First-principles data

Li$_{2}$LaTa$_{2}$O$_{7}$ [I4/mmm], element: Ta
functional: r²SCAN, with a core hole
site-averaged tantalum 4f7/2 XPS binding energy calculated with a core hole: 25.12 eV
range of Ta 4f7/2 core-level binding energies across sites: 0.00 eV